First-principles data

Task: estimate the HSE06+D3(BJ) result for rhombohedral Te3Se5O18 (R3) (remark: doubtful: it includes the strain energy of another functional's geometry).
Answer: excess enthalpy over a mechanical mixture of R-3 Te4O9 and R-3 Se4O9 47.75 meV atom⁻¹

Q: What does HSE06+D3(BJ) give for rhombohedral Te5Se3O18 (R3) (remark: doubtful: it includes the strain energy of another functional's geometry)?
A: The excess enthalpy over a mechanical mixture of R-3 Te4O9 and R-3 Se4O9 is -29.70 meV atom⁻¹.